PBEsol+DMFT predicts that K₂RuO₂Cl₄ (space group I4/mmm) has a largest screened d-shell local moment in the paramagnetic phase of 0.115 Bohr magnetons and an instantaneous d-shell moment (maximum over sites) of 1.534 Bohr magnetons. PBEsol+DMFT gives Pd3Al (space group P63/mmc) a largest screened d-shell local moment in the paramagnetic phase of 0.018 Bohr magnetons, an instantaneous d-shell moment (maximum over sites) of 0.681 Bohr magnetons and a quasi-particle mass in units of the bare band mass of 1.034. PBEsol+DMFT predicts that PdNi2Al (space group P4/mmm) (-1.5% uniaxial strain along [001]) has a largest screened d-shell local moment in the paramagnetic phase of 0.225 Bohr magnetons, an instantaneous d-shell moment (maximum over sites) of 1.006 Bohr magnetons and a quasi-particle mass in units of the bare band mass of 1.836. PBEsol+DMFT gives CaCo₂SiGe (space group I4mm) a largest screened d-shell local moment in the paramagnetic phase of 0.092 Bohr magnetons, an instantaneous d-shell moment (maximum over sites) of 1.368 Bohr magnetons and a quasi-particle mass in units of the bare band mass of 1.244. PBEsol+DMFT predicts that Lu2RuNi3 (space group R-3m) has a largest screened d-shell local moment in the paramagnetic phase of 0.161 Bohr magnetons, an instantaneous d-shell moment (maximum over sites) of 1.484 Bohr magnetons and a quasi-particle mass in units of the bare band mass of 1.372. PBEsol+DMFT predicts that HfTi2C2 (space group R-3m) has a largest screened d-shell local moment in the paramagnetic phase of 0.110 Bohr magnetons, an instantaneous d-shell moment (maximum over sites) of 1.533 Bohr magnetons and a quasi-particle mass in units of the bare band mass of 1.106. PBEsol+DMFT gives CoPt₃ (space group C2/m) a largest screened d-shell local moment in the paramagnetic phase of 1.682 Bohr magnetons, an instantaneous d-shell moment (maximum over sites) of 1.939 Bohr magnetons and a quasi-particle mass in units of the bare band mass of 3.017. PBEsol+DMFT gives BaCa₂LaNi (space group P4/mmm) a largest screened d-shell local moment in the paramagnetic phase of 0.011 Bohr magnetons, an instantaneous d-shell moment (maximum over sites) of 0.932 Bohr magnetons and a quasi-particle mass in units of the bare band mass of 1.023. PBEsol+DMFT gives Mn₃Si (space group Pm3̄m) (fixed Mn₃Ge cell) a largest screened d-shell local moment in the paramagnetic phase of 2.813 Bohr magnetons and an instantaneous d-shell moment (maximum over sites) of 3.187 Bohr magnetons. PBEsol+DMFT gives Sc3CoIn2 (space group P4/mmm) (-2.4% biaxial strain in the (110) plane) a largest screened d-shell local moment in the paramagnetic phase of 0.491 Bohr magnetons, an instantaneous d-shell moment (maximum over sites) of 1.480 Bohr magnetons and a quasi-particle mass in units of the bare band mass of 1.310. PBEsol+DMFT predicts that MoP₂ (space group Cmc2₁) has a largest screened d-shell local moment in the paramagnetic phase of 0.000 Bohr magnetons, an instantaneous d-shell moment (maximum over sites) of 1.706 Bohr magnetons and a quasi-particle mass in units of the bare band mass of 1.083. PBEsol+DMFT gives MoTeS₄ (space group P2/m) ((100) in-plane biaxial strain of +3%) a largest screened d-shell local moment in the paramagnetic phase of 1.766 Bohr magnetons and an instantaneous d-shell moment (maximum over sites) of 2.365 Bohr magnetons. PBEsol+DMFT gives Pd₄Ag (space group C2/m) a largest screened d-shell local moment in the paramagnetic phase of 0.135 Bohr magnetons, an instantaneous d-shell moment (maximum over sites) of 0.710 Bohr magnetons and a quasi-particle mass in units of the bare band mass of 1.245. PBEsol+DMFT gives Ti₂In₂N (space group R3̄m) a largest screened d-shell local moment in the paramagnetic phase of 0.130 Bohr magnetons, an instantaneous d-shell moment (maximum over sites) of 1.570 Bohr magnetons and a quasi-particle mass in units of the bare band mass of 1.182. PBEsol+DMFT gives ZrRuCoAl (space group F4̄3m) a largest screened d-shell local moment in the paramagnetic phase of 0.068 Bohr magnetons, an instantaneous d-shell moment (maximum over sites) of 1.420 Bohr magnetons and a quasi-particle mass in units of the bare band mass of 1.261. PBEsol+DMFT predicts that ordered Ba₀.₅Sr₀.₅Ru₂GeAs₀.₅P₀.₅ (space group Amm2) has a largest screened d-shell local moment in the paramagnetic phase of 0.065 Bohr magnetons, an instantaneous d-shell moment (maximum over sites) of 1.436 Bohr magnetons and a quasi-particle mass in units of the bare band mass of 1.114.